First-principles data

Calculations on an O atom (bonded to 1 In, 1 Ga and 1 Zn; to 3 In and 1 Zn without the defect; 2.58 Å from the defect) at an O vacancy (charge +2; the missing O was bonded to 2 In and 1 Ga; nearest metals Ga at 1.3 Å, In at 2.4 Å, In at 2.5 Å, Zn at 2.9 Å and In at 3.3 Å) in amorphous mixed oxide of indium, gallium and zinc in the atomic proportions 10:1:1 with HSE06 on r2SCAN geometries (remark: such values missed their lab check; a learned potential made the glass; includes a lasting rearrangement of the glass) yield a C_Q(¹⁷O) of 6.05 MHz.
Calculations on the reaction of ReCl₅ with SiH₄ to form Re(SiH₃)Cl₄ and HCl in the gas phase with transition-state theory with Eckart tunneling on ωB97M-V//ωB97X-D3(BJ) (remark: not checked against measurements; strong spin-orbit coupling is left out) yield a log10 of the per-collision reaction probability at 100 °C in the high-pressure limit of -16.9, a log10 of the per-collision reaction probability at 200 °C in the high-pressure limit of -14.0, a log10 of the per-collision reaction probability at 300 °C in the high-pressure limit of -12.1 and a log10 of the per-collision reaction probability at 400 °C in the high-pressure limit of -10.8.
Calculations on a bilayer of α-In2Se3-type In2Te3 (fourfold side down) in AbBcA CbBaC stacking (sites lettered from the bottom, anions in capitals) with HSE06-D3(BJ) on r2SCAN+rVV10 geometries (remark: not checked against measurements; a layer's own planes slip at some shifts, so it may keep its form only by symmetry) yield a potential step (top vacuum minus bottom vacuum) of -2027.1 mV.
With PBEsol ΔSCF on r2SCAN geometries, we obtain for an Al atom (bonded to 6 O at 1.85 to 2.09 Å; 3.0 Å into the amorphous Al2O3 from the electrode's outer plane) in a stack of a-Al₂O₃ between molybdenum (110) contacts (remark: atoms' shifts narrowly missed their lab check; one small model of the interface; the stack has a lower, rebuilt form; the oxide's binding energies are probably too high) an Al 2p BE (vs. EF, calibrated to one measured line) of 74.96 eV.
With LAK on r2SCAN geometries, we obtain for carbon-doped GaP (F-43m) with a dopant concentration of 3.9×10²⁰ atoms/cm³ (1.56% of the gallium replaced) (periodic array of neutral dopants, at the undoped r2SCAN lattice, no spin-orbit coupling) (remark: not checked against measurements) a dopant-induced energy shift of the lowest level arising from conduction-band-edge splitting in the majority-spin channel of -0.061 eV, a spectral weight (lowest level of the split CB edge, majority spin) of 61 %, a ΔE on doping (2nd-lowest sublevel of the split CB edge, majority spin) of 0.090 eV and a majority-spin spectral weight of the second-lowest split conduction-band-edge level of 29 %.
With r²SCAN, we obtain for Ga on In's site next to a vacancy of In in bixbyite In2O3 (Ia-3) (on the In site with 6 O neighbours at a mean 2.19 Å and the In site with 6 O neighbours at a mean 2.19 Å, net spin 1 μB at charge -2 and 0 μB at charge -3, in a metastable form at charge -3) (remark: one charge is never the lowest (negative U); such energies were too low in their lab check) a vertical optical ionization energy, electron to the conduction band, initial charge state -3 of 0.76 eV.
Calculations on the band of the free N-H stretch of hydrogen-bonded NH2 bonded to Hf and Si (the lower in wavenumber of 2 such; one mode per cell) at the reacting site after the step N-HfCl(NH2)2* + NH3 → N-Hf(NH2)3* + HCl (earlier: HfCl4 binds at N-H and loses Cl as HCl, then NH3 replaces the grafted group's Cl with NH2, releasing HCl (twice)) on β-phase Si₃N₄ (0001) surface with areal densities of 6.0 NH₂/nm² and 6.0 NH/nm² (1.5 nm² cell) with PBEsol (remark: not checked against measurements; the product may have lower forms; rough, from few k-points) yield an IR intensity per cell summed over both in-plane directions of 12 km/mol.
Calculations on subsurface oxygen occupying an interstitial position in Sc-terminated ScSi(010) (axes c < a < b, 1.7 O atoms/nm², most stable site 2.15 to 4.3 Å deep) with rev-vdW-DF2 (remark: run without spin, though it may be magnetic) yield a frequency ν of the softest of the three localized O modes with the host held fixed of 339 cm^-1, an O vibrational frequency (second highest of three modes, frozen lattice) of 357 cm^-1 and a largest of the three oxygen vibration frequencies in the rigid-lattice approximation of 399 cm^-1.
Calculations on the ligand transfer F* + HI → I* + HF, which hands I to a top Ga atom (originally bonded to 5 F) on GaF₃(01-12) surface at its five-coordinated site (2.01 nm² cell) with ωB97M-V//r2SCAN+rVV10 (remark: not checked against measurements; the product has a lower form) yield a ΔEr from isolated reactants to desorbed products of 0.52 eV and a product desorption energy of 0.72 eV.
With PBEsol + non-self-consistent spin-orbit coupling on rescaled r2SCAN geometries, we obtain for a freestanding 3.9-nm-thick (100)-oriented thin film of cubic Al1 Pt1 (P2₁3) (32 atomic layers, both faces Al/Pt-terminated and cut 0.92 Å above the next Al/Pt layer) a N(EF) of 0.140 states/(eV atom).
With RPBE//r2SCAN+rVV10, we obtain for the reaction Hf-O-H* + ZrCl4 → Hf-O-ZrCl3* + HCl (next cycle's ligand exchange; following O-H* + HfCl4 → O-HfCl3* + HCl and then O-HfCl3* + H2O → O-HfCl2(OH)* + HCl and then O-HfCl2(OH)* + H2O → O-HfCl(OH)2* + HCl and then O-HfCl(OH)2* + H2O → O-Hf(OH)3* + HCl; the grafted Hf is bonded to one O and one OH of the surface) on α-cristobalite SiO2(101) with 4.9 single silanols per nm² (1.63 nm² cell) (remark: r2SCAN+rVV10 missed its lab check on barriers; a lower path may exist) an Ea (relative to the adsorbed state) of 1.13 eV and an energetic span of the reaction path, desorption included (largest rise from any state to a later one) of 1.13 eV.
Calculations on B(CH₃)₂(OH) + H₂O → B(CH₃)(OH)₂ + CH₄ (gas-phase protonolysis) with PBE0-D3(BJ)//ωB97X-D3(BJ) (remark: the same calculation in ωB97M-V missed its lab check on activation energies) yield an activation enthalpy at 298 K relative to the separated reactants on the singlet surface of 110.2 kJ/mol.
With LDA, we obtain for 6-layer WS₂ in AbA BcB AbA CaC AbA BcB stacking (sites lettered from the bottom, anions in capitals) (remark: not checked against measurements) an average electrostatic potential at the atoms of layer 2 relative to those of layer 1 (layers numbered from the bottom) of -65.9 mV, an average electrostatic potential at the atoms of layer 3 relative to those of layer 2 (layers numbered from the bottom) of 77.4 mV, an average electrostatic potential at the atoms of layer 4 relative to those of layer 3 (layers numbered from the bottom) of 78.0 mV, an average electrostatic potential at the atoms of layer 5 relative to those of layer 4 (layers numbered from the bottom) of -78.1 mV and an average electrostatic potential at the atoms of layer 6 relative to those of layer 5 (layers numbered from the bottom) of -91.3 mV.
Calculations on silicon on the hafnium site near the interface of a-HfO₂ on a-In₃GaZn₂O₈ (2.5 Å into the amorphous HfO2 from interface 1, at a site bonded to 8 O) with HSE06 (remark: one site in one model; a metastable level; involves a charge at which the stack's own anions bond to each other; this method missed its lab check) yield a (+2/+1) charge transition level above the a-In₃GaZn₂O₈ VBM of 1.42 eV, a trap depth below the conduction band of amorphous In₃GaZn₂O₈, +2/+1 transition of 0.84 eV, a (+2/+1) charge transition level above the a-HfO₂ VBM of 1.86 eV and a trap depth below the conduction band of amorphous HfO₂, +2/+1 transition of 3.70 eV.
With r²SCAN, we obtain for a V_Si–H complex near the interface of Si₃N₄ on Si(001) (1.2 Å into the Si from interface 1) (remark: one site in one model; shallow levels aren't counted; includes a wider rearrangement of the stack) a stable charge state throughout the Si band gap of -1 e.
With DD-RSH-CAM, we obtain for an Au-for-Al substitution (Au_Al) in cubic ordered AlSb₀.₇₅As₀.₂₅ (P-43m) (an ordered alloy) a nearest-neighbor Au-As distance (charge state -1) of 2.53 Å and a Δr(Au) from the lattice site, q = -1 of 0.13 Å.
With binary-encounter-Bethe (BEB) theory on Hartree-Fock orbitals with an ωB97M-V threshold, we obtain for gaseous SiCl2(OiPr) (name: dichloro(isopropoxo)silicon) (remark: this method missed its lab check) a peak electron-impact total ionization cross section (TICS) of 17.5 Å².
With r2SCAN on HSE06 geometries, we obtain for a Na-for-Mg substitution adjacent to a Ti-for-Mg substitution (Na_Mg–Ti_Mg) in periclase (MgO) (charge 0, spin 1/2, about Cs symmetry, nucleus: O with 4 Mg at 2.02 to 2.15 Å, 1 Ti at 2.05 Å and 1 Na at 2.23 Å, 2.05 Å from the atom with the most spin) (remark: in a test radical the isotropic part was over 25% off the all-electron value) an isotropic ¹⁷O hyperfine constant A_iso of -1.78 MHz and a ¹⁷O dipolar hyperfine coupling T (A∥ = a_iso + 2T) of -4.15 MHz.
With r²SCAN, we obtain for a N-for-O substitution adjacent to a Sr-for-Hf substitution (N_O–Sr_Hf) in orthorhombic Hf1 O2 (Pca2₁) (in its lowest form at each charge) (remark: not checked against measurements) a lowest of the three principal elastic dipole components, charge -1, Fermi level pinned to the VBM (positive = lattice dilation) of 13.0 eV, a middle eigenvalue of the elastic dipole tensor, charge state -1, EF at the valence band maximum (positive for lattice expansion) of 20.7 eV and a most positive principal value of the elastic dipole tensor for charge state -1, Fermi level pinned at the VBM (positive for an expansive defect) of 23.9 eV.
With r2SCAN ΔSCF on r2SCAN+rVV10 geometries, we obtain for a C atom (bonded to 2 H, N and C) of intact adsorbed EtNH2 on clean (100) surface of silicon with p(2×2) ordering of buckled dimers (coverage 0.85 per nm²) a binding energy Eb of the carbon 1s level with respect to the vacuum level of the surface without adsorbates (calibrated to one measured line) of 291.69 eV.
Calculations on the reaction O-H* + O-TiF3* → (O)2TiF2* + HF (later ligand exchange; following O-H* + TiF4 → O-TiF3* + HF; the grafted Ti is bonded to one O and one OH of the surface) on hydroxylated anatase TiO₂(001) with 4.7×10¹⁴ cm⁻² terminal OH groups (1.28 nm² cell) with transition-state theory on HSE06-D3(BJ)//r2SCAN+rVV10 (remark: r2SCAN+rVV10 missed its lab check on barriers; the products lie above the transition state) yield a log₁₀ of the first-order rate constant for barrier crossing at 100 °C, in s⁻¹ of 5.7, a log₁₀ of the first-order rate constant for barrier crossing at 200 °C, in s⁻¹ of 7.2, a log₁₀ of the first-order rate constant for barrier crossing at 300 °C, in s⁻¹ of 8.2 and a log₁₀ of the first-order rate constant for barrier crossing at 400 °C, in s⁻¹ of 9.0.
With HSE06, we obtain for the Ga vacancy near the interface between Al₂O₃ and Ga-terminated GaAs(001) (6.1 Å into the GaAs from interface 1, the upper cation-terminated (001) face of GaAs against Al2O3, at a site bonded to 4 As) (remark: one site in one model; a metastable level; the defect moves or rebonds away from this site; not converged with the cell's size; a broken-symmetry spin state; this method missed its lab check) a 0/-1 trap level above the GaAs valence band edge of 0.32 eV, a CTL (0/-1) depth below the GaAs CBM of 0.93 eV, a (0/-1) charge transition level above the a-Al₂O₃ VBM of 3.06 eV and a trap depth below the conduction band of amorphous Al₂O₃, 0/-1 transition of 2.38 eV.
With ωB97M-V//r2SCAN+rVV10, we obtain for the reaction Sn* + 2 In(CH3)3(g) → [2 In in Sn's place, with 2 CH3 adsorbed]* + Sn(CH3)4(g) at a top Sn atom (originally bonded to 5 O) on bare rutile SnO2(110) (1.29 nm² cell) (remark: not checked against measurements; a state may be metastable; sensitive to the slab's thickness) a reaction energy for the conversion step of -4.47 eV.
With r2SCAN on r2SCAN+rVV10 geometries, we obtain for 2H-MoTe2 (P63/mmc) with Ta on 2% of the Mo sites (2.6×10²⁰ cm⁻³) (bulk layered crystal, periodic array of neutral dopants, at the undoped r2SCAN+rVV10 lattice, no spin-orbit coupling) (remark: the same calculation in HSE06 missed its lab check) a plasma effective mass of holes (undoped host, rigid bands, same carrier density) of 1.30 m₀ and an unscreened plasma energy of the undoped host in the rigid-band approximation at the same hole concentration of 0.524 eV.